Calculated properties

formula	method	remark	result
Pm-3n Nb3Pt(100) on P63mc AlN(11-20)	r2SCAN+rVV10	this method failed a lab check: work of separation	interface separation energy 3.12 J m⁻²
Hg0.6875Zn0.3125Te/Hg0.5625Mg0.4375Te heterostructure on a (110) CdTe substrate	HSE06+SOC	-	conduction-band offset (Hg0.5625Mg0.4375Te minus Hg0.6875Zn0.3125Te) 0.481 eV; valence-band offset (Hg0.6875Zn0.3125Te minus Hg0.5625Mg0.4375Te) 0.356 eV; theoretical energy gap of Hg0.6875Zn0.3125Te 0.124 eV; theoretical energy gap of Hg0.5625Mg0.4375Te 0.961 eV